Calculated properties

Within TASK on r2SCAN geometries, Zn2SnO4 (P4122) with 6.25% Mo substitution for Zn (1.5×10²¹ cm⁻³) (charge-neutral periodic doping, site bonded to 6 oxygen atoms, cell fixed to the undoped r2SCAN lattice, no spin-orbit interaction) (remark: not checked against measurements) is found to have a mag. moment/dopant of 3.04 μ_B, a magnetisation projected onto the Mo atom of 2.63 μ_B and a moment carried by the atoms neighbouring molybdenum of -0.01 μ_B.

Within TASK on r2SCAN geometries, germanium-doped AlSb (F-43m) with a dopant concentration of 2.7×10²⁰ atoms/cm³ (1.56% of the aluminum replaced) (periodically repeated neutral impurity, at the pure host's r2SCAN+rVV10 lattice constants, SOC not included) (remark: not checked against measurements) is found to have a mag. moment/dopant of 0.90 μ_B, a magnetisation projected onto the Ge atom of 0.15 μ_B and a moment carried by the atoms neighbouring germanium of 0.35 μ_B.

Within TASK on r2SCAN geometries, Ge-doped AlN (P63mc, 6.25% of Al sites substituted, 3.0×10²¹ cm⁻³) (periodically doped with neutral impurities, r2SCAN cell parameters from before doping, excluding SOC) (remark: not checked against measurements; its carriers are neither clearly free nor bound) is found to have a mag. moment/dopant of 0.61 μ_B, a magnetisation projected onto the Ge atom of 0.21 μ_B and a moment carried by the atoms neighbouring germanium of 0.26 μ_B.

Within LAK on r2SCAN geometries, crystalline GaSb (F-43m) containing 6.25 C_Ga impurities per hundred Ga sites (1.1×10²¹ cm⁻³) (periodically repeated neutral impurity, at the pure host's r2SCAN+rVV10 lattice constants, SOC not included) (remark: not checked against measurements; its carriers are neither clearly free nor bound) is found to have a mag. moment/dopant of 0.22 μ_B, a magnetisation projected onto the C atom of 0.02 μ_B and a moment carried by the atoms neighbouring carbon of 0.08 μ_B.